DFT results

PBE0-D3(BJ) on r2SCAN+rVV10 geometries gives the reaction Si-OH + CH3OH → Si-OCH3 + H2O of one molecule with one Si-OH bond in a-SiO2 (1 OH per 6 Si, Si36O75H6 supercell) (at one 1.61 Å bond picked as typical, with the attacked Si bonded to 4 O, and the leaving O to 1 H and 1 Si at an angle of 122° to the bond) (remark: the glass is a bond-switching model; the highest of 2 saddles) a theoretical supercell bandgap at the Γ point in the transition state of 7.14 eV.
PBE0-D3(BJ) on r2SCAN+rVV10 geometries predicts that the reaction La-O + NH3 → La-NH2 + H-O of one molecule with one La-O bond in La2O3 in non-crystalline form (at one 2.34 Å bond picked as typical, with the attacked La bonded to 7 O, and the leaving O to 4 La at angles of 96°, 102° and 102° to the bond) (remark: a learned potential made the glass; the attacked bond doesn't fully break) has a theoretical Γ-point band gap of the product supercell of 5.62 eV.
PBE0-D3(BJ) on r2SCAN+rVV10 geometries predicts that the reaction Si-C + H2 → Si-H + H-C of one molecule with one Si-C bond in hydrogenated amorphous silicon carbonitride (SiCN:H) with 21% H (modelled as Si46N32C26H28) (at one 2.03 Å bond picked for a low transition state, with the attacked Si bonded to 2 N and 2 C, and the leaving C to 4 Si at angles of 112°, 121° and 131° to the bond) (remark: the glass is a bond-switching model; this glass's gap and easiest reactions may be those of defects) has a theoretical supercell bandgap at the Γ point prior to insertion of the molecule of 4.65 eV, a theoretical zone-center band gap of the supercell with the intact molecule next to the reaction site of 4.59 eV, a theoretical supercell bandgap at the Γ point in the transition state of 4.71 eV and a theoretical Γ-point band gap of the product supercell of 4.88 eV.
PBE0-D3(BJ) on r2SCAN+rVV10 geometries gives the reaction As-Se + NH3 → As-NH2 + H-Se of one molecule with one As-Se bond in As2Se3 in non-crystalline form (at one 2.42 Å bond picked as typical, with the attacked As bonded to 3 Se, and the leaving Se to 2 As at an angle of 100° to the bond) (remark: a learned potential made the glass) a theoretical supercell bandgap at the Γ point prior to insertion of the molecule of 2.72 eV, a theoretical zone-center band gap of the supercell with the intact molecule next to the reaction site of 2.70 eV, a theoretical supercell bandgap at the Γ point in the transition state of 2.54 eV and a theoretical Γ-point band gap of the product supercell of 2.51 eV.